Calculated properties

Q: What does harmonic transition-state theory on r²SCAN+rVV10//rev-vdW-DF2 give for the reaction Br2* → 2 Br* on Si-terminated hexagonal MoSi2(10-11) (remark: the same calculation in rev-vdW-DF2 missed its lab check on barriers; the surface itself rearranges; no saddle, as the path falls straight to the products; a reactant or product has no intact minimum)?
A: The log10 of the reverse rate constant in s⁻¹ at 300 °C, per site at unit coverages is -15.2.

Q: What does r2SCAN give for an O atom (bonded to 2 In, 1 Ga and 1 Zn; 3.42 Å from the defect) at an O vacancy (charge 0; the missing O was bonded to 1 Ga and 2 Zn; nearest metals Ga at 1.4 Å, Zn at 1.8 Å, Zn at 1.9 Å, Ga at 2.9 Å and Ga at 3.0 Å) in amorphous InGaZnO4 generated with a cooling rate of 3 K/ps (remark: not checked against measurements; a learned potential made the glass; with the core hole its sign may differ)?
A: The O 1s XPS binding energy shift (initial-state approximation) referenced to the mean of all O sites in the defect-free film is 0.55 eV and the O 1s binding energy shift in the initial-state approximation, relative to the same atom without the defect is 0.08 eV.

Task: estimate the r2SCAN result for F migration by the interstitial mechanism in C [Fd-3m] (path: the lowest for long-range travel, charge -1) (remark: depends on the cell's size).
Answer: migration energy 0.73 eV

Q: What does r²SCAN with semicore states give for the 18 Ga atoms in amorphous indium gallium zinc oxide with an atomic ratio of In:Ga:Zn = 2:1:1 (defect-free, quenched sample 6) (remark: such values missed their lab check; a learned potential made the glass)?
A: The ⁷¹Ga C_Q magnitude averaged over all sites is 18.4 MHz, the average magnitude of C_Q(⁷¹Ga) for the 13 Ga atoms bonded to 4 O is 19.0 MHz and the average magnitude of C_Q(⁷¹Ga) for the 5 Ga atoms bonded to 5 O is 17.0 MHz.

Task: estimate the r²SCAN+rVV10 result for non-crystalline AlF3 (1.39 nm² cell) (remark: one site of one small amorphous model).
Answer: valence band edge of the slab, referenced to the vacuum level -9.36 eV and conduction band minimum of the slab relative to vacuum -2.80 eV

Q: What does transition-state theory on r²SCAN+rVV10 give for bis(ethylcyclopentadienyl)ruthenium adsorbed on a full inhibitor layer of benzoic acid (bound by PhCOOH + OH* → C7H5O2* + H2O; 0.7 per nm²) on methyl-functionalized amorphous SiO2 (model of SiOCH) with 2.8 Si-CH3/nm² and 1.4 OH/nm² (1.45 nm² cell) (remark: not checked against measurements; one patch of a glass that a learned potential made; the slab may have a lower form; with estimated vibrations)?
A: The Arrhenius activation energy of molecular desorption at 250 °C is 0.68 eV, the log10(ν_des / s⁻¹) for desorption of the intact molecule at 250 °C is 18.2, the base-10 logarithm of the rate constant for desorption of the intact molecule in s⁻¹ at 150 °C is 10.1, the base-10 logarithm of the rate constant for desorption of the intact molecule in s⁻¹ at 250 °C is 11.7 and the base-10 logarithm of the rate constant for desorption of the intact molecule in s⁻¹ at 350 °C is 12.7.

Q: What does r²SCAN+rVV10 give for the reaction Si-H* + AlMe2(OiPr) → Si-AlMe(OiPr)* + CH4 (ligand exchange on a hydrogen-ended surface) on H-saturated Si(100)-(2×1) dimer surface, one H per dimer atom (1.18 nm² cell)?
A: The ΔZPE‡ (transition state minus adsorbed state) is -0.03 eV, the ΔZPE of the transition state relative to the separated reactants is -0.01 eV, the ΔZPE_ads before reaction is 0.02 eV and the zero-point correction to ΔE_rxn, from the separated reactants to the separated products is 0.07 eV.

Task: estimate the B2GP-PLYP-D3(BJ)//ωB97X-D3(BJ) result for dissociative ionization of gaseous V(SiH3)3 by electron impact to give V(SiH3)2 + SiH3⁺ + 2 e⁻ (remark: not checked against measurements; spin-contaminated).
Answer: minimum energy thermochemically required for the reaction at 0 K 9.56 eV

Task: estimate the scalar-relativistic r²SCAN result for the isolated neutral Cl–Pd diatomic system (lowest electronic state found, spin-unrestricted).
Answer: S² expectation value at an internuclear distance of 0.6 Å 0.75, S² expectation value at an internuclear distance of 0.7 Å 0.75, S² expectation value at an internuclear distance of 0.8 Å 0.76, S² expectation value at an internuclear distance of 0.9 Å 0.76, S² expectation value at an internuclear distance of 1 Å 0.76 and S² expectation value at an internuclear distance of 1.1 Å 0.76

Q: What does B2GP-PLYP-D3(BJ)//ωB97X-D3(BJ) give for the loss of Cl⁻ from TaHCl on gas-phase electron attachment to leave neutral TaH (remark: not checked against measurements; includes a large, rough spin-orbit shift; a ground state's spin is unsure)?
A: The minimum energy thermochemically required for the reaction at 0 K is 1.31 eV.

Q: What does PBEsol give for adsorbed atomic O on the (0001) surface of Ru [P6_3/mmc] (unreconstructed, with the B step (close-packed, with a triangular microfacet), on the vicinal (01-19) surface with terraces 10.5 Å wide on average, between A and B steps in turn, one O per 8.1 Å of step, with O at the step, bonded to 2 Ru of the step's edge)?
A: The height relative to the unrelaxed step edge is 1.03 angstrom, the in-plane offset Δx from the unrelaxed step edge in the step-down direction is 0.55 angstrom and the shortest oxygen-ruthenium distance is 1.88 angstrom.

Q: What does rev-vdW-DF2 give for the reaction CO* → C* + O* on Al-terminated θ-CuAl2(001)?
A: The C–O distance in the transition state, breaking bond is 1.87 angstrom, the imaginary frequency of the transition state (magnitude, rigid slab) is 315 cm⁻¹, the q_Bader(ads) at the TS is -3.04 e and the change in forward activation energy on including zero-point energy is -0.04 eV.

Task: estimate the HSE06 result for a pair made of Ti incorporated on the Hf sublattice and F incorporated on the O sublattice in HfO2 [Pca2_1] (in its lowest form at each charge) (remark: the supercell may bias an open shell's anisotropy; its two charges lie on unlike sites or axes; not checked against measurements).
Answer: (+1/0) charge transition level above the VBM at -1.5% hydrostatic volume change 3.402 eV, (+1/0) charge transition level above the VBM at +1.5% hydrostatic volume change 3.298 eV, CTL (+1/0) referenced to the valence band edge, -2% in-plane biaxial strain on (001) 3.396 eV, CTL (+1/0) referenced to the valence band edge, +2% in-plane biaxial strain on (001) 3.321 eV, thermodynamic transition level ε(+1/0) relative to the valence band maximum, uniaxial stress along [100] giving -1% strain 3.317 eV and thermodynamic transition level ε(+1/0) relative to the valence band maximum, uniaxial stress along [100] giving +1% strain 3.377 eV

Q: What does ωB97M(2)//PBE0-D3(BJ) give for the gas-phase reaction SnMe3Cl → SnMe3 + Cl?
A: The bond dissociation enthalpy, ΔH_298 is 417.3 kJ mol⁻¹.

Task: estimate the r2SCAN result for one N atom replacing one O atom in amorphous In-Ga-Zn oxide (In:Ga:Zn atomic ratio 2:2:1) (at an O site originally bonded to Ga at 1.86 Å, In at 2.09 Å, In at 2.23 Å) (remark: a learned potential made the glass; not checked against measurements, and a related check on crystals missed; a single hole may be bound too weakly; one site in one model; includes a lasting rearrangement of the glass).
Answer: effective Hubbard correlation energy U of the defect 0.54 eV

Task: estimate the harmonic transition-state theory on rev-vdW-DF2 result for the reaction Co(tmeda)Cl2* → Co(CH3N(CH2)CH2CH2N(CH3)CH3)Cl2* + H* on Co/Si-terminated CoSi(100) (tmeda: tetramethylethylenediamine) (remark: this method missed its lab check on barriers; the barrier may be far too high, as the path may not begin at the reactant's lowest pose).
Answer: 200 °C forward rate constant, log10(k/s⁻¹) 2.5, 300 °C forward rate constant, log10(k/s⁻¹) 4.5, 400 °C forward rate constant, log10(k/s⁻¹) 6.0, log10 of the reverse rate constant in s⁻¹ at 300 °C, per site at unit coverages 7.2 and base-10 logarithm of the reactive sticking coefficient at 300 °C 0.0

Task: estimate the PBEsol ΔSCF on r²SCAN+rVV10 geometries result for an N atom (bonded to 2 C and Hf, and to Ir of the surface; one of 3 alike) of intact adsorbed HfCp(NMe2)3 on bare (111)-oriented iridium surface (coverage 0.98 per nm²) (remark: its lab check passed, but had no case like this).
Answer: binding energy E_b of the nitrogen 1s level with respect to the Fermi energy after calibration to one experimental line 399.03 eV

Task: estimate the RPBE ΔSCF on r²SCAN+rVV10 geometries result for a Nb atom (bonded to 4 N) of gaseous (tert-butylimido)tris(diethylamido)niobium (Nb(NtBu)(NEt2)3) (isolated molecule) (remark: its lab check passed, but lacked some of these elements; its calibration, in a metal, may not carry over; less sure for a transition metal in a compound).
Answer: Nb 3d5/2 photoelectron peak position on a vacuum-referenced binding-energy scale calibrated with one experimental line 209.39 eV

Q: What does r2SCAN give for O at the Σ5 (001) twist grain boundary in bcc Mo (substituting for Mo 0.3 Å from the boundary plane, one solute atom per 0.99 nm²) (remark: this method missed its lab check; the solute relaxes over 1 Å off that site)?
A: The impurity segregation energy, bulk Mo interstitial site as zero (negative = exothermic segregation) is -1.64 eV.

Task: estimate the HSE06 ΔSCF on r²SCAN geometries result for Pt incorporated on the Zr sublattice in monoclinic ZrO2 (charge -2, atom: Zr with 7 O at 1.96 to 2.30 Å, 4.1 Å from the defect) (remark: such values missed their lab check, which had only other elements).
Answer: ΔBE(Zr 3d) vs. defect-free bulk -0.71 eV

Task: estimate the HSE06 result for Hf0.5Zr0.5O2 (polar orthorhombic Pca2₁) doped with Fe on 6.25% of the cation sublattice and charge-balanced by vacancies on 1.56% of O sites (stress-free, one quasi-random Hf15Zr15Fe2O63 cell).
Answer: ⟨ε^S⟩, static relative permittivity 23.3, static relative permittivity ε_r along the long axis a at constant strain 19.6, static relative permittivity ε_r along the b axis at constant strain 24.7 and static k value along the polar c axis at fixed strain 25.7

Task: estimate the r²SCAN+rVV10 result for the reaction Al-N + H2O → Al-OH + H-N of one molecule with one Al-N bond in non-crystalline AlN (at one 2.04 Å bond picked for a low transition state, with the attacked Al bonded to 4 N, and the leaving N to 4 Al at angles of 87°, 114° and 116° to the bond, in the product) (remark: a learned potential made the glass; other bonds change too).
Answer: net Bader charge of the aluminum atom under attack 2.40 e, QTAIM charge of the leaving N atom -2.00 e, Bader charge of the molecule-derived O -1.52 e and Bader charge q(H) of the transferred atom 0.35 e

Q: What does PBEsol give for Sn on Ta's site in rock-salt TaC [Fm-3m] (remark: not checked against measurements)?
A: The principal value of the isotropic elastic dipole tensor, P (positive = expansive) is 9.0 eV.

Q: What does PBE0-D3(BJ)//ωB97X-D3(BJ) give for the gas-phase ligand-exchange reaction SiH(CH3)3 + Zn(C2H5)2 → SiH(CH2CH3)(CH3)2 + Zn(C2H5)(CH3) (remark: not checked against measurements)?
A: The enthalpic barrier at 298 K from infinitely separated reactants along the singlet reaction path is 177.9 kJ mol⁻¹.

Q: What does r²SCAN+rVV10 give for anatase-type TiO2 with Sn occupying 7 of the Ti sites in 8 formula units (one quasi-random cell, stress-free, space group P-42m, the ideal anatase cell's axes a ≤ b) (remark: not checked against measurements)?
A: The unit-cell edge length a is 3.959 angstrom, the cell length b is 3.959 angstrom, the length of lattice vector c is 10.170 angstrom and the volume per formula unit is 39.85 Å3.

Q: What does HSE06-D3(BJ)//r²SCAN+rVV10 give for the reaction N-H* + Mo(NtBu)2(NMe2)2 → N-Mo(NtBu)2(NMe2)* + HNMe2 (Mo(NtBu)2(NMe2)2 = bis(tert-butylimido)bis(dimethylamido)molybdenum) at a full inhibitor layer of butanal (bound by butanal → C4H8O*; 0.9 per nm²) on amorphous Si3N4 with surface densities of 4.3 NH2 and 4.3 NH per nm² (1.16 nm² cell) (remark: not checked against measurements; its edge-sharing tetrahedra may be unusually reactive; one patch of a glass that a learned potential made; the slab has a lower form)?
A: The transition-state energy relative to the separated reactants is -0.48 eV, the change in transition-state energy due to the inhibitor (inhibited − uninhibited, most favorable site on each) is 0.02 eV, the energy change of reaction from isolated reactants to adsorbed products is -1.27 eV and the energy of the separated products relative to the separated reactants is -0.93 eV.

Task: estimate the transition-state theory on r²SCAN+rVV10 result for the reaction B2H6 → B2H6* (in which its B-H bond parts) on a-Al2O3 slab with 7.2 surface OH per nm² (1.11 nm² cell, gas at 10 Pa) (remark: this method missed its lab check on sticking probabilities; includes a surface proton's move; one patch of a glass that a learned potential made; other bonds change too; the product can fall back, so it assumes a further step that takes 1 s; the slab has a lower form; with estimated vibrations).
Answer: log10 of the net rate per site in s⁻¹ at 150 °C, for this reaction in the absence of competing ones -1.0, log10 of the net rate per site in s⁻¹ at 250 °C, for this reaction in the absence of competing ones -3.1, log10 of the net rate per site in s⁻¹ at 350 °C, for this reaction in the absence of competing ones -4.6 and log10 of the net rate per site in s⁻¹ at 450 °C, for this reaction in the absence of competing ones -5.7

Q: What does r²SCAN with semicore states give for an O atom (bonded to 4 In at 2.08 to 2.23 Å) in amorphous indium gallium zinc oxide with an atomic ratio of In:Ga:Zn = 10:1:1 (defect-free, quenched sample 2) (remark: such values missed their lab check; a learned potential made the glass)?
A: The NQCC C_Q for ¹⁷O is 2.63 MHz.

Task: estimate the r2SCAN result for ZrO2 (polar orthorhombic Pca2₁) doped with La on 6.25% of the cation sublattice and charge-balanced by vacancies on 1.56% of O sites ((001) film at +1% biaxial strain, one quasi-random Zr30La2O63 cell) (remark: not checked against measurements).
Answer: unit-cell edge length a 5.370 angstrom, b-axis length 5.150 angstrom and unit-cell dimension along the c axis 5.114 angstrom